DFT results

Formula  Symmetry  experiment  Theory  Result
GaVO3  P63/mmc  -  DFT-HSE06  calculated minimum direct band gap 2.91 eV
Rb3YCl6  #15  -  DFT-HSE06  calculated minimum direct band gap 6.41 eV; calculated Eg (with SOC) 6.40 eV
FeMoTe2  #156  -  r²SCAN+rVV10  calculated minimum direct band gap 0.16 eV; calculated Eg (with SOC) 0.00 eV
C13H14OS  P-1  -  DFT-HSE06  calculated minimum direct band gap 2.97 eV; calculated Eg (with SOC) 2.88 eV
Sr3CaSe4  #123  -  r²SCAN+rVV10  calculated minimum direct band gap 2.55 eV
TlAg2PbF8  #10  -  DFT-HSE06  calculated minimum direct band gap 0.19 eV
Re2O3(PO4)2  #62  -  DFT-HSE06  calculated minimum direct band gap 2.04 eV; calculated Eg (with SOC) 1.92 eV
RbTi4O8  #8  -  r²SCAN+U  calculated minimum direct band gap 0.54 eV
MnPuCl6  C2/m  -  DFT-HSE06  calculated minimum direct band gap 1.82 eV
hafnium titanate (HfTiO4)  #18  HfTiO4 (orthorhombic, Pbcn): optical gap = 3.42 eV (film, as deposited, indirect allowed transition, XPS Hf:Ti 0.48:0.52, optical absorption)  GW (G₀W₀@r²SCAN)  calculated minimum direct band gap 4.53 eV; Z(VBM) 0.74; spectral weight of the quasiparticle peak at the CBM 0.73; calculated Eg (with SOC) 4.53 eV; calculated minimum vertical band gap in the presence of SOC 4.53 eV
CsLiMnTe2  #119  -  r²SCAN+rVV10  calculated minimum direct band gap 2.34 eV; calculated Eg (with SOC) 2.03 eV
Y2HfO5  #63  -  DFT-HSE06  calculated minimum direct band gap 5.94 eV; calculated Eg (with SOC) 5.79 eV; calculated minimum vertical band gap in the presence of SOC 5.91 eV
Rb2Pb2BiSb  P3m1  -  DFT-HSE06  calculated minimum direct band gap 0.68 eV; calculated Eg (with SOC) 0.00 eV
BaCuTiSe3  #63  -  DFT-HSE06  calculated minimum direct band gap 1.65 eV
C12H10Cl2N2  #14  -  DFT-HSE06  calculated minimum direct band gap 4.03 eV; calculated Eg (with SOC) 4.03 eV
Li2VHO2  #164  -  DFT-HSE06  calculated minimum direct band gap 2.98 eV
CsW3Br3Cl4  #163  -  r²SCAN+U+rVV10  calculated minimum direct band gap 3.74 eV; calculated Eg (with SOC) 3.37 eV; calculated minimum vertical band gap in the presence of SOC 3.37 eV
C28H14F10N4  #2  -  DFT-HSE06  calculated minimum direct band gap 3.04 eV; calculated Eg (with SOC) 3.02 eV
Li2MnAsO6  #5  -  DFT-HSE06  calculated minimum direct band gap 0.32 eV
CuPdO3  #36  -  DFT-HSE06  calculated minimum direct band gap 0.26 eV
Cs2VTe2Se  C2/m  -  DFT-HSE06  calculated minimum direct band gap 1.76 eV; calculated Eg (with SOC) 1.75 eV
kukharenkoite-(La) (Ba2La(CO3)3F)  -  -  DFT-HSE06  calculated minimum direct band gap 6.80 eV; calculated Eg (with SOC) 6.54 eV
Sr2Ti2SbAsOF2  I4mm  -  DFT-HSE06  calculated minimum direct band gap 0.47 eV; calculated Eg (with SOC) 0.31 eV
K2CrCl3F  #71  -  DFT-HSE06  calculated minimum direct band gap 3.36 eV